Crystal & System & Method & Nearest-neighbour P–Mg distance, charge state -3 [Å] \\
\hline
sellaite (MgF2) & P at an interstitial site & r²SCAN & 2.36 \\